Calculated properties

compound & symmetry & system & theory & remark & ionisation energy [eV] & experiment \\
\hline
zinc-blende CdSe & F-43m & (110) surface, 6.5 Å film & PBE0@PBE & - & 6.59 & CdSe (wurtzite, P63mc): ionisation energy 6.62 eV ((110) face, photothreshold) \\
Mg$_{2}$TaN$_{3}$ & - & (100) slab, film thickness ca. 10 Å, Miller–Bravais indices {11-20} in the underlying hexagonal lattice & r2SCAN meta-GGA & - & 4.86 & - \\
Sc$_{2}$O$_{2}$ClBr & Pmm2 & 2D slab, 1-layer-thick film & r²SCAN+D3(BJ)-ATM & doubtful & 7.73 & - \\
IrSb$_{2}$(010) surface & P2$_{1}$/c & 6.6-Å-thick slab & TPSS & - & 4.55 & - \\
RbLiZnO$_{2}$(100) surface & C2/m & 14.3-Å-thick slab & r2SCAN meta-GGA & - & 2.89 & - \\
PbFAt & P4/nmm & 2D slab, 1-layer-thick film & rev-vdW-DF2 & - & 6.05 & - \\
CsAuH3 & I4/mmm & (100) surface, 12.5 Å film & BEEF-vdW & - & 5.54 & - \\
BeZnTe$_{2}$(11$\bar{2}$0) surface & P3m1 & 6.2-Å-thick slab & HLE17 & - & 6.80 & - \\